Calculated properties

Ru2MoTi3 [P4/mmm] by WC => near-Fermi-level density of states (DOS, window half-width ≈ 0.2 eV) 0.696 states/eV per atom
CdMg2N2 [I4/mmm] by DFT-PBEsol => near-Fermi-level density of states (DOS, window half-width ≈ 0.2 eV) 0.231 states/eV per atom
Mo5Zr2Ta [I4/mmm] by rMS-RPBEl => near-Fermi-level density of states (DOS, window half-width ≈ 0.2 eV) 0.870 states/eV per atom
Zn2Cu6N [Fm-3m] by r2SCAN-L => near-Fermi-level density of states (DOS, window half-width ≈ 0.2 eV) 0.384 states/eV per atom
CuLa2C [Immm] by DFT-PBEsol => near-Fermi-level density of states (DOS, window half-width ≈ 0.2 eV) 0.868 states/eV per atom, mean carrier speed at the Fermi energy 3.077 10⁵ m/s, isotropic shear modulus μ (Hill approximation) 19.06 GPa, Young's modulus (Voigt–Reuss–Hill average) 49.58 GPa, direction-averaged Drude plasma frequency 3.478 eV, direction-averaged ρλ 16.07 10⁻¹⁶ Ω m²
HfZr2N [Immm], at the lattice parameters of Zr2TiN by optB88-vdW => near-Fermi-level density of states (DOS, window half-width ≈ 0.2 eV) 0.731 states/eV per atom, mean carrier speed at the Fermi energy 3.300 10⁵ m/s
InGa2S2 [R3m] by DFT (LDA) => near-Fermi-level density of states (DOS, window half-width ≈ 0.2 eV) 0.267 states/eV per atom
Y2PTe [R-3m] by r2SCAN-L => near-Fermi-level density of states (DOS, window half-width ≈ 0.2 eV) 0.386 states/eV per atom, mean carrier speed at the Fermi energy 5.688 10⁵ m/s
Al3Mo4 [I4/mmm] by HSE12s => near-Fermi-level density of states (DOS, window half-width ≈ 0.2 eV) 0.486 states/eV per atom
Ir3ScB2 [P6/mmm] by DFT (r2SCAN) => near-Fermi-level density of states (DOS, window half-width ≈ 0.2 eV) 0.272 states/eV per atom, direction-averaged Drude plasma frequency 3.926 eV, unscreened plasma energy in the basal plane 4.051 eV, c-axis Drude plasma frequency 3.665 eV, direction-averaged ρλ 20.25 10⁻¹⁶ Ω m², product of resistivity and electron mean free path in the ab plane 23.92 10⁻¹⁶ Ω m²
VTiN [P4/mmm] by DFT-PBEsol => near-Fermi-level density of states (DOS, window half-width ≈ 0.2 eV) 0.778 states/eV per atom, mean carrier speed at the Fermi energy 2.821 10⁵ m/s, isotropic shear modulus μ (Hill approximation) 86.69 GPa, Young's modulus (Voigt–Reuss–Hill average) 232.7 GPa, C11 344.9 GPa, C12 158.9 GPa
Sc3Co2Ga [P4/mmm] by DFT (LDA) => near-Fermi-level density of states (DOS, window half-width ≈ 0.2 eV) 0.635 states/eV per atom, degree of spin polarisation around E_F 12.61 %, maximum local spin moment 0.304 Bohr magnetons